DFT results

In4P2AsSb (space group Cm), Si substituting for As (site 2 of 2), 1 in 4 by DFT (PBEsol) (remark: doubtful) => substitution energy 1.30 eV
trigonal AsBiHg(11-20) slab (space group P3m1), 4.1 Å thin film by DFT (r2SCAN) => surface energy 0.21 J/m2
paramontroseite VO2 (space group Pnma), H substituting for O (site 1 of 2), 1 in 16 by MS-B86bl => density of states within about 0.4 eV of the Fermi level 0.379 states/eV per atom, spin polarisation near the Fermi level 99.93 %, net spin moment of the cell 9 μB, largest spin moment on one atom 1.258 μB
tetragonal GeIrMg (space group P4/nmm) by MACE-MPA-0 (machine-learned potential) => lowest optical phonon at the zone centre (negative if imaginary) 98.94 cm⁻¹